Simulation summary

WC run on WZ AlAs, fixed GaAs cell finished: elastic constant C33 = 146.2 GPa, elastic constant C44 = 30.83 GPa, Poisson's ratio (Hill average) = 0.275, longitudinal speed of sound in a polycrystal = 5.766 km/s, transverse speed of sound in a polycrystal = 3.215 km/s, elastic Debye temperature = 374.7 K [measured: unstrained AlAs (F-43m): longitudinal speed of sound 5.7 km/s (approximate, derived from GaAs/AlAs superlattice line frequencies with elastic model, along growth axis, Raman folded acoustic phonons); unstrained AlAs (sphalerite, F-43m): Debye temperature 400 K; unstrained AlAs (zincblende, F-43m): Poisson's ratio 0.3]
Stillinger-Weber (force field) run on trigonal HgZn5Se5Te (P3m1) finished: elastic constant C44 = 22.64 GPa